First-principles data

1. Mn5Ti(PO4)6 [P1, no. 1]: r2SCAN+U formation energy per atom -2.42 eV per atom
2. Na3GaCr2Se6 [C2/m, no. 12]: r2SCAN formation energy per atom -1.03 eV per atom
3. La(H2PO2)3·H2O [P-1, no. 2]: r2SCAN+rVV10 formation energy per atom -1.53 eV per atom
4. Ti5Ge2Sb [I4/mcm, no. 140]: r2SCAN formation energy per atom -0.68 eV per atom
5. Er2Al [Pnma]: r2SCAN formation energy per atom -0.35 eV per atom
6. LaAuZnP2 [P3m1, no. 156]: r2SCAN formation energy per atom -0.85 eV per atom
7. Gd2Ni2Al [Immm, no. 71]: r2SCAN formation energy per atom -0.47 eV per atom
8. ordered Sr0.75Ca0.25Al2 [R3m, no. 160]: r2SCAN formation energy per atom -0.30 eV per atom
9. Sc3SI4Br3 [P3m1]: r2SCAN+rVV10 formation energy per atom -1.71 eV per atom
10. M'-fergusonite europium orthotantalate: r2SCAN formation energy per atom -3.25 eV per atom
11. K3TbDy2O6 [C2/m, no. 12]: r2SCAN formation energy per atom -3.03 eV per atom
12. C2H14N6O6P2Zn [Fdd2, no. 43]: r2SCAN+rVV10 formation energy per atom -0.87 eV per atom
13. TlCdPuBr6 [P-31c, no. 163]: r2SCAN+U formation energy per atom -1.45 eV per atom
14. Y2AuGa [P21/m, no. 11]: r2SCAN formation energy per atom -0.83 eV per atom
15. Zn3In2F8 [C2/m]: r2SCAN+rVV10 formation energy per atom -2.33 eV per atom
16. ordered Ta0.5Nb0.5Si2 [C2/m, no. 12]: r2SCAN formation energy per atom -0.40 eV per atom
17. Sc3RuAl2 [P4/mmm, no. 123]: r2SCAN formation energy per atom -0.59 eV per atom
18. Mg8Zn2Ga3 [Cmmm, no. 65]: r2SCAN formation energy per atom -0.05 eV per atom
19. BaFeN3 [Cmcm]: r2SCAN formation energy per atom -0.54 eV per atom
20. TlSrIO6 [P-31c, no. 163]: r2SCAN formation energy per atom -1.21 eV per atom
21. ordered Ta0.8Nb0.2 [I4/m, no. 87]: r2SCAN formation energy per atom 0.00 eV per atom
22. La5BiTe5 [C2/m, no. 12]: r2SCAN+rVV10 formation energy per atom -1.74 eV per atom
23. epsilon-tantalum nitride [P-62m, no. 189]: r2SCAN formation energy per atom -1.36 eV per atom; vs lab value: TaN (phase not stated): formation enthalpy -252.4 kJ/mol (298 K)
24. La6AgIn3 [P21/m, no. 11]: r2SCAN formation energy per atom -0.44 eV per atom
25. Rb6HgSe4 [P63mc, no. 186]: r2SCAN+rVV10 formation energy per atom -1.18 eV per atom
26. ZrAl2B28 [P1]: r2SCAN formation energy per atom -0.13 eV per atom
27. MgZrSe3 [P21/m, no. 11]: r2SCAN+rVV10 formation energy per atom -1.48 eV per atom
28. Y3FePd12 [P4/mmm, no. 123]: r2SCAN formation energy per atom -0.68 eV per atom
29. Ca2YZn4Si4 [Immm]: r2SCAN formation energy per atom -0.50 eV per atom
30. Ru2ZrSi [Fm-3m, no. 225]: r2SCAN formation energy per atom -0.79 eV per atom
31. Rb6ScSe4 [P63mc, no. 186]: r2SCAN+rVV10 formation energy per atom -1.40 eV per atom
32. Rb3K3CoF8 [R-3m, no. 166]: r2SCAN+U formation energy per atom -2.81 eV per atom